- LaNi2Ge2 (I4/mmm), (001) surface, no spin: r2SCAN+rVV10 surface energy 1.52 J/m²
- Ni2Ga2Ge (P-3m1), (0001) surface, no spin: r²SCAN surface energy 0.99 J/m²
- Ba2CuSi (Cmcm), (310) surface: r²SCAN surface energy 0.39 J/m²
- LiNi2Ga (Fm-3m), (110) surface, no spin: r²SCAN surface energy 1.40 J/m²
- (130)-oriented InBeF₃ surface (Pbcm): r2SCAN+rVV10 (remark: perhaps lowered by a distortion) surface energy 0.31 J/m²
- (0001)-oriented AlGa₂Mg₃B₆ surface (P3m1), alternative termination: r²SCAN surface energy 0.92 J/m²
- (311)-oriented AuReHf₂ surface (Fm-3m): r2SCAN+rVV10 surface energy 2.57 J/m²
- HfSi2 (Cmmm), (100) surface: r²SCAN surface energy 1.49 J/m²
- (111)-oriented inverse perovskite InLa₃O surface: PBE surface energy 0.91 J/m²
- (10-10)-oriented SnCoTh surface (P-62m), spin polarisation off: r2SCAN+rVV10 surface energy 1.55 J/m²
- (100)-oriented RhThSi₃ surface (I4mm): r²SCAN surface energy 1.35 J/m²
- TaReO6 (R3), (0001) surface: r2SCAN+rVV10 (remark: may be polar) surface energy 1.28 J/m²
- (001)-oriented MgTl₂F₄ surface (I4/mmm): r2SCAN+rVV10 surface energy 0.21 J/m²
- (001)-oriented Ir₃YB₂ surface (C2/m): r²SCAN surface energy 1.74 J/m²
- (211)-oriented CsCl-type ruthenium monosilicide surface (Pm-3m): PBE surface energy 1.90 J/m²
- (100)-oriented ThN₂H₂ surface (Pa-3): r2SCAN+rVV10 (remark: perhaps lowered by a distortion) surface energy 1.01 J/m²
- (0001)-oriented Sn₂HfS₆ surface (P-31m): r2SCAN+rVV10 surface energy 0.13 J/m²
- Nb5SiSb2 (I4/mcm), (110) surface: r²SCAN surface energy 1.66 J/m²
- (331)-oriented SnPt₂Li surface (Fm-3m): PBE surface energy 0.82 J/m²
- (210)-oriented cubic barium stannate surface: r2SCAN+rVV10 surface energy 1.65 J/m²
- (111)-oriented B1 indium monoselenide surface, alternative termination: r²SCAN surface energy 0.11 J/m²
- (010)-oriented ordered Ba₀.₅Sr₀.₅Cu₄ surface (Cmcm): PBE surface energy 0.30 J/m²
- (103)-oriented Ac₂PdO₄ surface (I4/mmm): r²SCAN surface energy 0.96 J/m²
- (10-10)-oriented AcLa₂ surface (P6/mmm): PBE surface energy 0.84 J/m²
- (01-13)-oriented BaK₂Po₂ surface (P-3m1): r2SCAN+rVV10 surface energy 0.28 J/m²
- (01-11)-oriented Cd₃Br₂ surface (P-3m1): r2SCAN+rVV10 surface energy 0.08 J/m²
- (100)-oriented L12 Rh₃Ti surface: r²SCAN surface energy 2.59 J/m²
- CaScGe2 (P21/m), (100) surface: r²SCAN surface energy 1.06 J/m²
- (10-11)-oriented Al₂Sc₂ZnO₇ surface (R3m): r²SCAN surface energy 1.38 J/m²
- (210)-oriented PaKO₃ surface (Pm-3m): r2SCAN+rVV10 surface energy 1.32 J/m²
- (100)-oriented triclinic rubidium niobate surface: r2SCAN+rVV10 surface energy 0.31 J/m²
- (20-21)-oriented AlTi₂N surface (P6₃/mmc): r²SCAN surface energy 2.33 J/m²